Computed values

Ag3Co2Cu4In (Amm2) was studied in r²SCAN (remark: doubtful: the cell and its end members may not have kept one structure), where its energy of mixing from CoAg2Cu2 and CoIn2Cu2 in the I4/mmm structure equals -34.02 meV/atom.
AgCo2Cu4In3 (Amm2) was studied in GGA-PBEsol (remark: doubtful: the cell and its end members may not have kept one structure), where its energy of mixing from CoAg2Cu2 and CoIn2Cu2 in the I4/mmm structure equals -14.53 meV/atom.